DFT results

Q: What does DFT (PBEsol) give for Ba3SrAg4P2As2 (Cm, no. 8)?
A: The formation enthalpy is -0.79 eV/atom.

Task: estimate the HSE06 hybrid DFT result for LuTiGe (P4/nmm, no. 129).
Answer: formation enthalpy -0.76 eV/atom

Q: What does r2SCAN meta-GGA give for HfNbCN (R3m, no. 160)?
A: The formation enthalpy is -1.27 eV/atom.

Task: estimate the AM05 result for Ta2CB (P-6m2, no. 187).
Answer: formation enthalpy -0.28 eV/atom